- pristine Ru(0001), surface Ru atom (bonded to 9 Ru, and to C of the adsorbate; level with the adsorbate-free surface's top heavy atom) beside intact adsorbed HCHO, 0.99 nm⁻² coverage: RPBE ΔSCF on r²SCAN+rVV10 geometries Fermi-referenced Ru 3d5/2 XPS binding energy calibrated to a single measured peak 279.61 eV, binding energy offset of the ruthenium 3d5/2 photoemission peak from the substrate's own peak -0.38 eV
- pristine Au(111), ordered monolayer of the thiol C11H25NS (R-SH → RS* + ½ H2, R = 11-aminoundecyl), molecular coverage 5.49 nm⁻², 2 per periodic cell: rev-vdW-DF2 (remark: this kind of calculation missed its lab check; without the metal adatoms that real thiolates bind; without the herringbone reconstruction) height of the monolayer's topmost atom above that of the uncoated surface, excluding hydrogen atoms 15.9 Å
- amorphous Al2O3 with 7.2 OH/nm², reaction C5HF6O2* + H2 → Hhfac + H* at a full inhibitor layer of hexafluoroacetylacetone (enol) (bound by Hhfac + OH* → C5HO2F6* + H2O; 2.7 per nm²), 1.11 nm² periodic slab model: r²SCAN+rVV10 (remark: one patch of a glass that a learned potential made; the slab has a lower form) Bader charge of the reacting Al atom at the transition state 2.56 e, Bader charge of the reacting O atom at the transition state -1.17 e
- dehydrated amorphous SiO2 with strained, exposed Si sites and 1.4 free OH/nm², surface Si atom (bonded to 4 O, and to S of the adsorbate; 1.5 Å below the adsorbate-free surface's top heavy atom) beside intact adsorbed BuSH, 0.69 nm⁻² coverage: HSE06 ΔSCF on r²SCAN+rVV10 geometries (remark: its lab check passed, but had no case like this; one small patch, and a learned potential made the glass; the surface is metastable, as it has a lower form) Si 2p3/2 binding energy (referenced to the vacuum level of the adsorbate-free surface, calibrated to one measured line) 109.34 eV, binding energy offset of the silicon 2p3/2 photoemission peak from the substrate's own peak 0.49 eV
- Zn and Hf co-doped wurtzite AlN (16.7% and 16.7% of cation sites, respectively), (0001) growth plane, +1% biaxial strain, disorder represented by a single quasi-random Al32Zn8Hf8N48 supercell: DFT-r2SCAN (remark: the same calculation in r2SCAN+rVV10 missed its lab check) high-frequency dielectric constant perpendicular to the c axis 5.05, ion-clamped dielectric constant parallel to c 5.27
- a-In–Ga–Zn–O with cation ratio In:Ga:Zn = 2:2:1, Ga atom (bonded to 4 O; 2.44 Å from the defect) at interstitial H (charge -1; as a hydroxyl; nearest metals Ga at 2.4 Å, Zn at 2.4 Å, Ga at 2.6 Å, In at 2.8 Å and Zn at 2.9 Å): HSE06 on r²SCAN geometries (remark: such values missed their lab check; a learned potential made the glass; it may ionize in a larger cell; metals trap two of the electrons, and in HSE06 such forms are almost never as stable as charge +1) ⁷¹Ga quadrupole coupling constant (C_Q) -11.7 MHz
- H atom transfer from adsorbed Ta(CH3)2 to the Al-terminated Al3Ta(110) surface, leaving Ta(CH2)(CH3)*: r²SCAN+rVV10//rev-vdW-DF2 (remark: this method puts whole depositions too far uphill) reaction energy at infinite separation of the adsorbed species 0.30 eV
- Mn substituting for Mo in free-standing monolayer 2H-MoTe2: DFT-HSE06 (remark: such values missed their lab check) ε(+/0) − Ev 0.41 eV, Ec − ε(+/0) 1.16 eV, (+1/0) charge transition level relative to the vacuum level -4.81 eV, ε(0/-) − Ev 0.94 eV, Ec − ε(0/-) 0.63 eV, (0/-1) charge transition level relative to the vacuum level -4.27 eV
- gas-phase reaction WCl5(NMe3) → WCl5 + NMe3: ωB97M-V//PBE0-D3(BJ) (remark: this method missed its lab check; spin-orbit coupling is treated only roughly) reaction enthalpy for bond cleavage at 298 K 101.3 kJ/mol, ΔG_rxn at 298 K and 1 bar 50 kJ/mol, ΔG_rxn at 500 K and 1 bar 16 kJ/mol, ΔG_rxn at 700 K and 1 bar -17 kJ/mol
- a-In–Ga–Zn–O with cation ratio In:Ga:Zn = 2:1:3, In atom (bonded to 5 O; 3.60 Å from the defect) at an O vacancy holding one H (charge +1; as H on metal; the missing O was bonded to 1 In, 2 Ga and 1 Zn; nearest metals Ga at 1.8 Å, Zn at 2.0 Å, Ga at 2.3 Å, In at 2.6 Å and In at 3.3 Å): DFT-r2SCAN (remark: such values missed their lab check, which had only other elements; a learned potential made the glass) C_Q (e²qQ/h) of ¹¹⁵In 240 MHz, EFG tensor asymmetry 0.69
- SnNb3S6 (P6322), r2SCAN structure: r²SCAN + Boltzmann transport with a constant mean free path (remark: this method missed its lab check; so anisotropic that a polycrystal's value can lie far from the mean) nH(295 K) from the magnitude of the mean Hall coefficient 0.582 ×10²² cm⁻³, Hall mobility μH at 295 K per nanometer of mean free path 2.89 cm² V⁻¹ s⁻¹
- TiN (100), bare, RuO4 adsorbed on a full inhibitor layer of thiophene (bound by thiophene → C4H3S* + ½ H2; 3.9 per nm²), 1.78 nm² periodic slab model: r²SCAN+rVV10 (remark: not checked against measurements; its electronic state is in doubt) molecular adsorption energy (negative if bound) -4.23 eV
- interstitial Cl in amorphous In-Ga-Zn-O with an In:Ga:Zn atomic ratio of 5:1:6, site that at charge -1 holds Cl as chloride bridging three Zn cations at 2.33, 2.47 and 2.65 Å, Fermi energy at the conduction band bottom, half of one Cl2 molecule as reference: DFT-HSE06 (remark: a learned potential made the glass; not checked against measurements; one site in one model) charged-state formation energy (q = -1) -0.25 eV
- CH3C(CH3)NC(CH3)N on Cu(111): rev-vdW-DF2 (remark: this method missed its lab check) energy of formation from CH4(g), NH3(g) and H2(g) 5.17 eV
- polar orthorhombic (Pca21) Hf0.5Zr0.5O2 with Ge on 6.25% of the cation sites, (111) film at 0% biaxial strain, one quasi-random Hf15Zr15Ge2O64 cell, uniform polarization reversal with the polar and spacer layers swapping roles: DFT (LDA) (remark: not checked against measurements) ΔE between final and initial polarization states, E_final − E_initial, with dopants kept on their original sites 0.1 meV per formula unit, ferroelectric polarization Ps along c, half of the total reversal 2P_s 49.0 μC/cm²
- reaction dmap* + NH3* → Hdmap* + NH2* on Ni(111), Hdmap: 1-dimethylamino-2-propanol, dmap: 1-dimethylamino-2-propoxide: rev-vdW-DF2 (remark: this method missed its lab check) Ea relative to separately adsorbed reactants 1.20 eV